monoclinic InSe, +3.38% shear strain between [010] and [100]
functional: HSE06+D3(BJ)
calculated E_g: 1.35 eV
experiment: unstrained InSe (phase not stated): band gap 1.3 eV (300 K)